{"compound": "Si2CN4", "space_group": "#41", "system": "Re_Si", "method": "r2SCAN", "Re–N nearest-neighbour bond length for charge +2 [Å]": 1.84, "off-center displacement of Re (charge state +2) [Å]": 0.13, "Re–N nearest-neighbour bond length for charge +1 [Å]": 1.86, "off-center displacement of Re (charge state +1) [Å]": 0.21, "Re–N nearest-neighbour bond length for charge 0 [Å]": 1.89, "off-center displacement of Re (charge state 0) [Å]": 0.28}
{"compound": "amorphous InGaZnO_x (In/Ga/Zn molar ratio 2/1/2)", "system": "In atom (bonded to 6 O; 3.02 Å from the defect) at interstitial H (charge -1; as H on metal; nearest metals Ga at 1.7 Å, In at 1.8 Å, Zn at 3.0 Å, In at 3.0 Å and Zn at 3.1 Å)", "method": "r2SCAN", "remark": "not checked against measurements; a learned potential made the glass; usually not the lowest form at this charge; includes a lasting rearrangement of the glass; without the cell's charged background, about 0.2 eV higher per unit of positive charge; with the core hole its sign may differ", "initial-state In 1s binding energy relative to the average for indium in the defect-free film [eV]": -0.05, "defect-induced initial-state shift in the In 1s binding energy of the same atom [eV]": -0.04}
{"compound": "AlOs", "space_group": "#221", "system": "vacancy-mediated Re diffusion, begun from Re on an Os site and an Os vacancy, lowest pair configuration with Re relocated to an Al site", "method": "RPBE on r²SCAN geometries", "remark": "not checked against measurements; an upper bound; activation energies built on it missed their lab check", "3D migration barrier [eV]": 2.68, "highest saddle-point energy for solute jumps, relative to the most stable solute–vacancy pair [eV]": 2.04}
{"compound": "initially bare CoSi2(111), ending in a Si-Co-Si trilayer, after adsorbing 0.9 S per nm²", "system": "removal of one surface atom as SiS(g), 1.10 nm² cell", "method": "RPBE//r²SCAN+rVV10", "remark": "not checked against measurements; an upper bound", "removal energy at the easiest site found, with any ligands taken from the surface [eV]": 3.00}
{"compound": "hydroxylated MgO(111), with 13.1 bridging OH per nm²", "system": "gain peak (mostly the antisymmetric deformation of CH3 bonded to N) in the infrared difference spectrum (after less before, reacting groups only, field normal to the surface, 20 cm-1 line width) of the step O-H* + Hf(NMe2)4 → O-Hf(NMe2)3* + HNMe2, computational cell 0.9 nm² in area", "method": "r²SCAN+rVV10", "remark": "not checked against measurements; the product may have lower forms", "increase in I_IR per cell, reported as one line of the same peak amplitude [km/mol]": 6.5}
{"compound": "reaction SiH3N(CH3)2* → SiH2N(CH3)2* + H* on Si-terminated C54-TiSi2(111) precovered with 3.9 (Cp) per nm²", "system": "slab area 1.82 × 10⁻¹⁴ cm² per cell", "method": "harmonic transition-state theory on RPBE//rev-vdW-DF2", "remark": "the layer has a lower arrangement that the search missed; getting through the layer probably has a higher barrier; may be too fast, as any rise to the separated fragments isn't counted", "log10 γ (reaction probability per gas-phase collision with the surface, no blocking by the layer, 300 °C)": -22.3}
{"compound": "gas-phase transition state leading from Rh(CH2CHCH2)(CO)2 and CH4 to the oxidative-addition product RhH(CH2CHCH2)(CH3)(CO)2", "system": "on the singlet surface", "method": "ωB97X-D3(BJ)", "length of the C-H bond being cleaved [Å]": 1.58, "Mayer bond order (MBO) of the C–H bond being broken": 0.33, "Rh-C distance (forming bond) [Å]": 2.21, "Mayer bond order of the incipient Rh···C bond": 0.65, "Rh-H distance (forming bond) [Å]": 1.58, "Mayer bond order of the incipient Rh···H bond": 0.63}
{"compound": "OH on S's site in free-standing monolayer PdS2 (pentagonal)", "method": "dielectric-dependent range-separated hybrid r²SCAN", "remark": "such values missed their lab check", "E(0/+) - E_VBM [eV]": 0.53, "E_CBM - E(0/+) [eV]": 2.23, "(+1/0) transition level referenced to vacuum [eV]": -6.00, "E(-/0) - E_VBM [eV]": 1.68, "E_CBM - E(-/0) [eV]": 1.08, "(0/-1) transition level referenced to vacuum [eV]": -4.85}
{"compound": "a single Au adatom at an A step (with a square microfacet) of Ir(111)", "method": "transition-state theory on RPBE with r²SCAN+rVV10's prefactor", "remark": "the same calculation in r2SCAN+rVV10 missed its lab check on barriers", "on-terrace surface-diffusion hopping rate per path at 25 °C [s⁻¹]": 5.3e+09, "on-terrace surface-diffusion hopping rate per path at 100 °C [s⁻¹]": 1.6e+10, "on-terrace surface-diffusion hopping rate per path at 250 °C [s⁻¹]": 5.6e+10}
{"compound": "the reaction Sc(N(CH3)2)3* → Sc(N(CH3)2)2* + N(CH3)2* on Al/Sc-terminated Al3Sc(111) precovered with 10.3 H per nm²", "system": "2.03 nm² cell", "method": "harmonic transition-state theory on rev-vdW-DF2", "remark": "this method missed its lab check on clean surfaces' barriers; may be too fast, as any rise to the separated fragments isn't counted", "log10 γ (reaction probability per gas-phase collision with the surface, no blocking by the layer, 300 °C)": 0.0}
{"compound": "AlP (F-43m) with Sn on 6.25% of the Al sites (1.5×10²¹ cm⁻³)", "system": "periodic array of neutral dopants, at the undoped r2SCAN lattice, no spin-orbit coupling", "method": "TASK on r²SCAN geometries", "remark": "not checked against measurements", "unfolded spectral weight at the Fermi level [%]": 62, "relative Sn weight in the band's Fermi-surface states [%]": 21, "pre-doping band weight on the replaced atom at E_F [%]": 3.4}
{"compound": "Ge4Se3S", "space_group": "#2", "system": "P_i, ordered alloy", "method": "HSE06", "remark": "a lower state may be missing; this method missed its lab check", "E(-/+) - E_VBM [eV]": 0.19, "E_CBM - E(-/+) [eV]": 1.27}
{"compound": "AlF3", "system": "recoiling F atom, α-AlF3 structure, bonded to 2 Al, 176-atom cell at 0 K, kicked about 3° off the line of one of its bonds, towards that neighbour, 3° from pointing at a bonded neighbour, 124° from the c axis, on a line that passes 0.1 Å from the Al atom 1.8 Å ahead, one trajectory after a recoil of 56.3 eV", "method": "r²SCAN molecular dynamics", "remark": "the pseudopotentials are a few % off in the closest collision", "PKA displacement at t = 342.76 fs [Å]": 0.29}
{"compound": "S on O's site near the interface of amorphous HfO2 on monolayer MoS2", "system": "0.9 Å into the amorphous HfO2 from interface 2, at a site bonded to 3 Hf", "method": "TASK", "remark": "one site in one model; one charge is only metastable; a nearby site is lower; a lower state of another sort isn't counted; includes a wider rearrangement of the stack; the same calculation in HSE06 missed its lab check", "E(+2/+1) − E_v, 1L-MoS2 [eV]": 2.10}
{"compound": "Co", "space_group": "P63/mmc", "system": "free-standing 1.19 nm thick (0001) film, 6 atomic layers, with 9.6 N atoms/nm² adsorbed in an ordered layer on the top face, 300 K, current along [11-20]", "method": "PBEsol", "remark": "not checked against measurements; for the clean film: a lower magnetic state may have been missed", "ballistic conductance ratio G/G_clean (same crystallographic direction)": 0.774}
{"compound": "an adatom of Al on free-standing monolayer 1T-SnS2", "method": "HSE06", "remark": "a further charge may be stable; a charge is only barely stable", "preferred charge state when the Fermi level lies at the middle of the band gap [e]": 1, "stable charge state, max. [e]": 2, "lower end of the range of stable charges [e]": -1}
{"compound": "gas-phase reaction of VOCl3 with CH3CH(CH3)OH giving VO(CH3CH(CH3)O)Cl2 and HCl", "method": "r²SCAN-D4//ωB97X-D3(BJ)", "remark": "the same calculation in ωB97M-V missed its lab check on activation energies", "singlet TS enthalpy relative to isolated reactants (T = 298 K) [kJ/mol]": 12.8}
{"compound": "pristine Cu(111)", "system": "Ni atom (in C3NiO3; bonded to 3 C, and to 3 Cu of the surface) of the adsorbed product of the step Ni(CO)4 → Ni(CO)3* + CO*, adsorption density 1.14 nm⁻²", "method": "r²SCAN ΔSCF on r²SCAN+rVV10 geometries", "remark": "its lab check passed, but had no case like this; its calibration, in a metal, may not carry over; the product may have lower forms; less sure for a transition metal in a compound", "Ni 2p3/2 binding energy (referenced to the Fermi level, calibrated to one measured line) [eV]": 854.17}
{"compound": "amorphous In-Zn oxide (In:Zn = 2:1)", "system": "In atom (bonded to 5 O; to 6 O without the defect; 2.61 Å from the defect) at an O vacancy holding one H (charge +1; as H on metal; the missing O was bonded to 4 In; nearest metals In at 1.9 Å, In at 2.1 Å, In at 2.4 Å, In at 2.6 Å and In at 3.3 Å)", "method": "HSE06 on r²SCAN geometries", "remark": "such values missed their lab check, which had only other elements; a learned potential made the glass; the sign means little, as η is near 1", "¹¹⁵In quadrupolar coupling constant C_Q [MHz]": -211}
{"compound": "hydroxylated (-111) surface of monoclinic HfO2 with 2.3 terminal OH/nm² and 2.3 bridging OH/nm²", "system": "band of the C-H stretch of CH bonded to two C and Ru (4 modes per cell) at the reacting site after the step O-H* + Ru(EtCp)(dmpd) → O-Ru(EtCp)* + Hdmpd (dmpd = 2,4-dimethylpentadienyl), computational cell 1.3 nm² in area", "method": "rev-vdW-DF2", "remark": "such values missed their lab check in r2SCAN+rVV10; the product may have lower forms", "intensity-weighted harmonic frequency ΣI_iω_i/ΣI_i [cm-1]": 3121}
{"compound": "homogeneous gas-phase silylation step Rh(CH2CHCH2)3 + Si2Cl6 → Rh(CH2CHCH2)2(SiCl3) + SiCl3CH2CHCH2", "method": "ωB97M-V//ωB97X-D3(BJ)", "remark": "not checked against measurements; part of the path wasn't followed, so the barrier may be higher", "singlet TS enthalpy relative to isolated reactants (T = 298 K) [kJ/mol]": 106.9}
{"compound": "SiMe3(OMe) adsorbed on Si(111), with one H on each top Si atom", "system": "associative (non-dissociative) adsorption at 0.87 nm⁻²", "method": "CCSD(T)-corrected RPA+rSE//r²SCAN+rVV10", "remark": "not checked against measurements", "adsorption energy E_ads (negative = exothermic) [eV]": -0.30}
{"compound": "the aqueous conversion of [WF2(OH)2(H2O)2] (distorted octahedral, triplet) to [WOF2(H2O)3] (octahedral, singlet)", "system": "balanced by liquid water", "method": "PBE0-D3(BJ)/SMD//B3LYP-D4 with no outer waters", "remark": "not checked against measurements", "standard Gibbs energy change at 25 °C [kJ/mol]": 63.1}
{"compound": "non-crystalline Ga-Zn oxide of metal composition Ga:Zn = 5:1", "system": "Ga atom (bonded to 4 O; 2.58 Å from the defect) at an O vacancy (charge +2; the missing O was bonded to 3 Ga; nearest metals Ga at 2.1 Å, Ga at 2.6 Å, Ga at 2.7 Å, Ga at 2.9 Å and Ga at 3.8 Å)", "method": "r2SCAN", "remark": "such values missed their lab check; a learned potential made the glass; includes a lasting rearrangement of the glass", "⁷¹Ga quadrupolar coupling constant C_Q [MHz]": -34.6, "η_Q": 0.58}